Calculated properties

With G₀W₀@r2SCAN, we obtain for GaSc₂C [P6₃/mmc] an inelastic lifetime τ of 2 eV electrons in the G0W0 approximation of 6.9 fs, a G₀W₀ IMFP for 2 eV electrons of 3.29 nm, a G₀W₀ IMFP for 5 eV electrons of 0.5 nm, an inelastic lifetime τ of 2 eV holes in the G0W0 approximation of 4.4 fs and a hole IMFP at 2 eV (G0W0) of 1.2 nm.

With G₀W₀@r2SCAN, we obtain for Ti2Ga3 [P4/m] an inelastic lifetime τ of 2 eV electrons in the G0W0 approximation of 5.01 fs, a G₀W₀ IMFP for 2 eV electrons of 1.1 nm, a G₀W₀ IMFP for 5 eV electrons of 0.6 nm, an inelastic lifetime τ of 2 eV holes in the G0W0 approximation of 5.5 fs and a hole IMFP at 2 eV (G0W0) of 2.1 nm.

Calculations on Pt₂TiLi [I4/mmm] with G₀W₀@r2SCAN yield an inelastic lifetime τ of 2 eV electrons in the G0W0 approximation of 3.2 fs, a G₀W₀ IMFP for 2 eV electrons of 0.9 nm, a G₀W₀ IMFP for 5 eV electrons of 1.1 nm, an inelastic lifetime τ of 2 eV holes in the G0W0 approximation of 12.9 fs and a hole IMFP at 2 eV (G0W0) of 7.6 nm.

Calculations on GaSc₅S₄ [I4/m] with G₀W₀@r2SCAN yield an inelastic lifetime τ of 2 eV electrons in the G0W0 approximation of 4.0 fs, a G₀W₀ IMFP for 2 eV electrons of 0.8 nm and a G₀W₀ IMFP for 5 eV electrons of 0.3 nm.

Calculations on Ir₃Tc [P6₃/mmc] with G₀W₀@r2SCAN yield an inelastic lifetime τ of 2 eV electrons in the G0W0 approximation of 3.5 fs, a G₀W₀ IMFP for 2 eV electrons of 2.6 nm, a G₀W₀ IMFP for 5 eV electrons of 1.8 nm, an inelastic lifetime τ of 2 eV holes in the G0W0 approximation of 8.4 fs and a hole IMFP at 2 eV (G0W0) of 3.4 nm.

Calculations on Ba3HgTl [Cmcm] with G₀W₀@r2SCAN yield an inelastic lifetime τ of 2 eV electrons in the G0W0 approximation of 3.5 fs, a G₀W₀ IMFP for 2 eV electrons of 0.9 nm, a G₀W₀ IMFP for 5 eV electrons of 0.4 nm, an inelastic lifetime τ of 2 eV holes in the G0W0 approximation of 1.4 fs and a hole IMFP at 2 eV (G0W0) of 0.5 nm.

With G₀W₀@r2SCAN, we obtain for ZnRh₃Sr₂ [R3̄m] an inelastic lifetime τ of 2 eV electrons in the G0W0 approximation of 6.3 fs, a G₀W₀ IMFP for 2 eV electrons of 3.4 nm, a G₀W₀ IMFP for 5 eV electrons of 0.8 nm, an inelastic lifetime τ of 2 eV holes in the G0W0 approximation of 2.1 fs and a hole IMFP at 2 eV (G0W0) of 0.47 nm.

With G₀W₀@r2SCAN, we obtain for HfLiSe₂ [P3̄m1] an inelastic lifetime τ of 2 eV electrons in the G0W0 approximation of 2.1 fs, a G₀W₀ IMFP for 2 eV electrons of 1.2 nm, a G₀W₀ IMFP for 5 eV electrons of 1.0 nm, an inelastic lifetime τ of 2 eV holes in the G0W0 approximation of 18.2 fs and a hole IMFP at 2 eV (G0W0) of 8.5 nm.

With G₀W₀@r2SCAN, we obtain for Ta₂ZrN [P4/nmm] an inelastic lifetime τ of 2 eV electrons in the G0W0 approximation of 6.6 fs, a G₀W₀ IMFP for 2 eV electrons of 3.6 nm, a G₀W₀ IMFP for 5 eV electrons of 0.7 nm, an inelastic lifetime τ of 2 eV holes in the G0W0 approximation of 3.6 fs and a hole IMFP at 2 eV (G0W0) of 1.09 nm.

With G₀W₀@r2SCAN, we obtain for Ti₃ScN₄ [Cmmm] an inelastic lifetime τ of 2 eV electrons in the G0W0 approximation of 2.5 fs, a G₀W₀ IMFP for 2 eV electrons of 0.5 nm, a G₀W₀ IMFP for 5 eV electrons of 0.3 nm, an inelastic lifetime τ of 2 eV holes in the G0W0 approximation of 4.8 fs and a hole IMFP at 2 eV (G0W0) of 3.4 nm.

Calculations on As₃Se₄ [C2/m] with G₀W₀@r2SCAN yield an inelastic lifetime τ of 2 eV electrons in the G0W0 approximation of 5.9 fs, a G₀W₀ IMFP for 2 eV electrons of 3.3 nm, a G₀W₀ IMFP for 5 eV electrons of 1.4 nm, an inelastic lifetime τ of 2 eV holes in the G0W0 approximation of 12.3 fs and a hole IMFP at 2 eV (G0W0) of 5.5 nm.

With G₀W₀@r2SCAN, we obtain for Pb₂Pd₃S₂ [I2₁3] an inelastic lifetime τ of 2 eV electrons in the G0W0 approximation of 11.6 fs, a G₀W₀ IMFP for 2 eV electrons of 4.7 nm, a G₀W₀ IMFP for 5 eV electrons of 1.4 nm, an inelastic lifetime τ of 2 eV holes in the G0W0 approximation of 6.8 fs and a hole IMFP at 2 eV (G0W0) of 0.65 nm.